First-principles data

AgCuS (Cmcm) / HSE06 / hole Fermi surface complexity factor (HSE06): 1.4 / HSE06 hole effective mass along the lightest direction: 0.29 m_0 / HSE06-calculated hole mass mh along the highest-mass direction: 1.95 m_0 / smallest HSE06 direct gap between the top two valence bands near the band edge: 0.12 eV / assured HSE06 complexity factor for holes: 1.4 / assured DOS mass md* for holes from HSE06: 0.73 m_0
ordered GeTe₀.₈₇₅S₀.₁₂₅ (R3m) / HSE06 / hole Fermi surface complexity factor (HSE06): 6.5 / HSE06 hole effective mass along the lightest direction: 0.27 m_0 / HSE06-calculated hole mass mh along the highest-mass direction: 0.37 m_0 / smallest HSE06 direct gap between the top two valence bands near the band edge: 0.15 eV / assured HSE06 complexity factor for holes: 2.1 / assured DOS mass md* for holes from HSE06: 0.65 m_0